r2SCAN+rVV10 shifted to the HSE06 gap gives LaSbTe in Pnma, no. 62 a refractive index at 589 nm (along a) of 5.01, a refractive index at 589 nm (along b) of 4.37 and a refractive index at 589 nm (along c) of 3.88. r2SCAN shifted to the HSE06 gap gives CdV2O6 in Pbcn a refractive index at 589 nm (along a) of 2.68, a refractive index at 589 nm (along b) of 2.45 and a refractive index at 589 nm (along c) of 2.61. r2SCAN shifted to the HSE06 gap gives PaO2F in P3m1 a refractive index at 589 nm (across c) of 2.01 and a refractive index at 589 nm (along c) of 2.20. r2SCAN+rVV10 shifted to the HSE06 gap gives C16H12CdN6O4 in C2/c, no. 15 a refractive index at 589 nm (along b) of 1.74, a refractive index at 589 nm (at 34° from a) of 1.86 and a refractive index at 589 nm (at 47° from c) of 2.15. r2SCAN shifted to the HSE06 gap gives MgCaB14 in Imma, no. 74 a refractive index at 589 nm (along a) of 3.08, a refractive index at 589 nm (along b) of 3.26 and a refractive index at 589 nm (along c) of 3.08. r2SCAN shifted to the HSE06 gap predicts that V2SnSrO8 in P-3m1, no. 164 has a refractive index at 589 nm (across c) of 1.91 and a refractive index at 589 nm (along c) of 1.99. r2SCAN+rVV10 shifted to the HSE06 gap predicts that LaTlBr4 in C2/c, no. 15 has a refractive index at 589 nm (at 25° from c) of 1.87, a refractive index at 589 nm (at 48° from a) of 1.92 and a refractive index at 589 nm (along b) of 1.96. r2SCAN+rVV10 shifted to the HSE06 gap predicts that Zr3MnRb2S8 in R3m, no. 160 has a refractive index at 589 nm (across c) of 2.84 and a refractive index at 589 nm (along c) of 2.28. r2SCAN+U shifted to the HSE06 gap gives HfCoLa2O6 in P2_1/c, no. 14 a refractive index at 589 nm (nearly perpendicular to the ab plane) of 2.09, a refractive index at 589 nm (along b) of 2.12 and a refractive index at 589 nm (at 7° from a) of 2.13. r2SCAN+U+rVV10 shifted to the HSE06 gap gives C14H28CoNa2O20 in P-1, no. 2 a refractive index at 589 nm (at 46° from a) of 1.56, a refractive index at 589 nm (at 36° from b) of 1.80 and a refractive index at 589 nm (at 37° from c) of 1.82. r2SCAN+rVV10 shifted to the HSE06 gap predicts that C8H8O4W in Aea2, no. 41 has a refractive index at 589 nm (along a) of 1.98, a refractive index at 589 nm (along b) of 2.05 and a refractive index at 589 nm (along c) of 2.14. r2SCAN+rVV10 shifted to the HSE06 gap gives C14H10Cl2N2 in P2_1/c, no. 14 a refractive index at 589 nm (at 23° from a) of 1.58, a refractive index at 589 nm (at 26° from c) of 2.30 and a refractive index at 589 nm (along b) of 2.43. r2SCAN+U shifted to the HSE06 gap gives Sr2NiF7 in P21/c a refractive index at 589 nm (at 3° from a) of 1.57, a refractive index at 589 nm (along b) of 1.58 and a refractive index at 589 nm (nearly perpendicular to the ab plane) of 1.62. r2SCAN+rVV10 shifted to the HSE06 gap gives HgMgSe2 in P3m1, no. 156 a refractive index at 589 nm (across c) of 2.68 and a refractive index at 589 nm (along c) of 2.73. r2SCAN shifted to the HSE06 gap predicts that K2RbSbF6 in R3, no. 146 has a refractive index at 589 nm (across c) of 1.54 and a refractive index at 589 nm (along c) of 1.50. r2SCAN shifted to the HSE06 gap predicts that CuFrF3 in P4/mbm, no. 127 has a refractive index at 589 nm (across c) of 1.59 and a refractive index at 589 nm (along c) of 1.73.